First-principles data

Calculations on the homogeneous gas-phase protolytic reaction between Ga(CH3)2I and HI producing Ga(CH3)I2 and CH4 with transition-state theory with Eckart tunneling on CCSD(T)//ωB97X-D3(BJ) (remark: the same calculation in ωB97M-V missed its lab check on rates; its basis overbinds saddles with such heavy atoms, so the barrier is probably too low) yield a log10 of the high-pressure-limit rate constant (cm³ molecule⁻¹ s⁻¹) at 100 °C of -18.6, a log10 of the high-pressure-limit rate constant (cm³ molecule⁻¹ s⁻¹) at 200 °C of -17.5, a log10 of the high-pressure-limit rate constant (cm³ molecule⁻¹ s⁻¹) at 300 °C of -16.7 and a log10 of the high-pressure-limit rate constant (cm³ molecule⁻¹ s⁻¹) at 400 °C of -16.1.
With transition-state theory with Eckart tunneling on r2SCAN-D4//ωB97X-D3(BJ), we obtain for the homogeneous gas-phase protolytic reaction between Rh(CH2CHCH2)(CO)2 and PH3 producing Rh(PH2)(CO)2 and CH3CHCH2 (remark: the same calculation in ωB97M-V missed its lab check on rates) a log10 of the high-pressure-limit rate constant (cm³ molecule⁻¹ s⁻¹) at 100 °C of -24.0, a log10 of the high-pressure-limit rate constant (cm³ molecule⁻¹ s⁻¹) at 200 °C of -21.8, a log10 of the high-pressure-limit rate constant (cm³ molecule⁻¹ s⁻¹) at 300 °C of -20.3 and a log10 of the high-pressure-limit rate constant (cm³ molecule⁻¹ s⁻¹) at 400 °C of -19.3.
Calculations on the gas-phase reaction Hf(CH3O)3Cp + SiH(OSiH3)3 → HfH(CH3O)3 + Si(OSiH3)3(cyclo[CHCHCHCHCH]) (second reactant: a molecular model of a hydride; surface modeled: silica) with transition-state theory with Eckart tunneling on r2SCAN-D4//ωB97X-D3(BJ) (remark: not checked against measurements; another of the model's groups binds in the highest saddle, which may lie too low) yield a log10 of the high-pressure-limit rate constant (cm³ molecule⁻¹ s⁻¹) at 100 °C of -31.1, a log10 of the high-pressure-limit rate constant (cm³ molecule⁻¹ s⁻¹) at 200 °C of -28.2, a log10 of the high-pressure-limit rate constant (cm³ molecule⁻¹ s⁻¹) at 300 °C of -26.2 and a log10 of the high-pressure-limit rate constant (cm³ molecule⁻¹ s⁻¹) at 400 °C of -24.8.
Calculations on the gas-phase protolysis Pt(acac)2 + HN(CH3)2 → Pt(N(CH3)2)(acac) + Hacac (Hacac: acetylacetone (enol), acac: acetylacetonate) with transition-state theory with Eckart tunneling on PBE0-D3(BJ)//ωB97X-D3(BJ) (remark: the same calculation in ωB97M-V missed its lab check on rates) yield a log10 of the high-pressure-limit rate constant (cm³ molecule⁻¹ s⁻¹) at 100 °C of -27.3, a log10 of the high-pressure-limit rate constant (cm³ molecule⁻¹ s⁻¹) at 200 °C of -24.5, a log10 of the high-pressure-limit rate constant (cm³ molecule⁻¹ s⁻¹) at 300 °C of -22.7 and a log10 of the high-pressure-limit rate constant (cm³ molecule⁻¹ s⁻¹) at 400 °C of -21.4.
Calculations on the gas-phase addition of HBr to WO2Cl2 to form WO(OH)BrCl2 with transition-state theory with Eckart tunneling on CCSD(T)//ωB97X-D3(BJ) (remark: not checked against measurements; part of the path wasn't followed, so the barrier may be higher; may be far slower at low pressure; its basis overbinds saddles with such heavy atoms, so the barrier is probably too low) yield a log10 of the high-pressure-limit rate constant (cm³ molecule⁻¹ s⁻¹) at 100 °C of -18.9, a log10 of the high-pressure-limit rate constant (cm³ molecule⁻¹ s⁻¹) at 200 °C of -17.8, a log10 of the high-pressure-limit rate constant (cm³ molecule⁻¹ s⁻¹) at 300 °C of -17.1 and a log10 of the high-pressure-limit rate constant (cm³ molecule⁻¹ s⁻¹) at 400 °C of -16.5.
With transition-state theory with Eckart tunneling on PW6B95-D3(BJ)//ωB97X-D3(BJ), we obtain for the gas-phase protolysis Si(CH3)3(N(CH3)2) + CH3SH → Si(CH3)3(SCH3) + HN(CH3)2 (remark: the same calculation in ωB97M-V missed its lab check on rates; part of the path wasn't followed, so the barrier may be higher) a log10 of the high-pressure-limit rate constant (cm³ molecule⁻¹ s⁻¹) at 100 °C of -27.4, a log10 of the high-pressure-limit rate constant (cm³ molecule⁻¹ s⁻¹) at 200 °C of -24.9, a log10 of the high-pressure-limit rate constant (cm³ molecule⁻¹ s⁻¹) at 300 °C of -23.3 and a log10 of the high-pressure-limit rate constant (cm³ molecule⁻¹ s⁻¹) at 400 °C of -22.1.
Calculations on the gas-phase oxidative addition MoHCp(CO)2 + Si2H6 → MoH(SiH3)2Cp(CO)2 with transition-state theory with Eckart tunneling on r2SCAN-D4//ωB97X-D3(BJ) (remark: the same calculation in ωB97M-V missed its lab check on rates; overstated, as the saddle lies below the reactants; may be far slower at low pressure) yield a log10 of the high-pressure-limit rate constant (cm³ molecule⁻¹ s⁻¹) at 100 °C of -10.3, a log10 of the high-pressure-limit rate constant (cm³ molecule⁻¹ s⁻¹) at 200 °C of -11.2, a log10 of the high-pressure-limit rate constant (cm³ molecule⁻¹ s⁻¹) at 300 °C of -11.8 and a log10 of the high-pressure-limit rate constant (cm³ molecule⁻¹ s⁻¹) at 400 °C of -12.3.
Calculations on the gas-phase ligand exchange WH(O)2Cl + SiH4 → WH2(O)2 + SiH3Cl with transition-state theory with Eckart tunneling on PW6B95-D3(BJ)//ωB97X-D3(BJ) (remark: not checked against measurements) yield a log10 of the high-pressure-limit rate constant (cm³ molecule⁻¹ s⁻¹) at 100 °C of -26.9, a log10 of the high-pressure-limit rate constant (cm³ molecule⁻¹ s⁻¹) at 200 °C of -24.0, a log10 of the high-pressure-limit rate constant (cm³ molecule⁻¹ s⁻¹) at 300 °C of -22.1 and a log10 of the high-pressure-limit rate constant (cm³ molecule⁻¹ s⁻¹) at 400 °C of -20.8.